Computed values

* the gas-phase dissociative ionization e⁻ + HfPh(OMe)3 → HfPh(OMe)2 + OCH3⁺ (rearranged) + 2 e⁻: B2GP-PLYP-D3(BJ)//ωB97X-D3(BJ) (remark: not checked against measurements) thermochemical threshold E_th(0 K) 12.61 eV
* the gas-phase dissociative electron attachment e⁻ + SiCpMe3 → SiCpMe2⁻ + CH3: ωB97M-V//ωB97X-D3(BJ) (remark: not checked against measurements) thermochemical threshold E_th(0 K) 2.69 eV
* the gas-phase dissociative ionization e⁻ + ZnH(OMe) → Zn(OMe)⁺ + H + 2 e⁻: r2SCAN-D4//ωB97X-D3(BJ) (remark: not checked against measurements) thermochemical threshold E_th(0 K) 11.86 eV
* the gas-phase dissociative electron attachment e⁻ + SiMe(NH2)2 → SiMe(NH2) + NH2⁻: r2SCAN-D4//ωB97X-D3(BJ) (remark: not checked against measurements) thermochemical threshold E_th(0 K) 2.38 eV
* gas-phase electron-impact dissociative ionization Hf(SiH3)Cl3 + e⁻ → Cl⁺ + Hf(SiH3)Cl2 + 2e⁻: ωB97M-V//ωB97X-D3(BJ) (remark: not checked against measurements) thermochemical threshold E_th(0 K) 18.43 eV
* gas-phase electron-impact dissociative ionization SnFI2 + e⁻ → I⁺ + SnFI + 2e⁻: r2SCAN-D4//ωB97X-D3(BJ) (remark: not checked against measurements) thermochemical threshold E_th(0 K) 11.40 eV
* gas-phase dissociative ionization e⁻ + PH2(OSiMe3) → PH(OSiMe3)⁺ + H + 2 e⁻: r2SCAN-D4//ωB97X-D3(BJ) (remark: not checked against measurements) thermochemical threshold E_th(0 K) 10.69 eV
* dissociative attachment of a free electron to an isolated AuBr molecule producing Au and Br⁻: r2SCAN-D4//ωB97X-D3(BJ) (remark: not checked against measurements) thermochemical threshold E_th(0 K) -0.58 eV
* the gas-phase dissociative ionization e⁻ + HfF2(NH3) → HfF2⁺ + NH3 + 2 e⁻: r2SCAN-D4//ωB97X-D3(BJ) (remark: not checked against measurements; the spin-orbit correction may lower a closed shell slightly too much) thermochemical threshold E_th(0 K) 8.46 eV
* reaction GeCl(OH)3(g) + e⁻ → Ge(OH)3(g) + Cl⁻(g): r2SCAN-D4//ωB97X-D3(BJ) (remark: not checked against measurements) thermochemical threshold E_th(0 K) 0.45 eV
* gas-phase dissociative electron attachment e⁻ + AuMe(C2H4) → Au(C2H4) + CH3⁻: CCSD(T)//ωB97X-D3(BJ) (remark: not checked against measurements) thermochemical threshold E_th(0 K) 3.24 eV
* gas-phase dissociative electron attachment e⁻ + MgH(NMe2) → Mg(NMe2) + H⁻: B2GP-PLYP-D3(BJ)//ωB97X-D3(BJ) (remark: not checked against measurements) thermochemical threshold E_th(0 K) 2.34 eV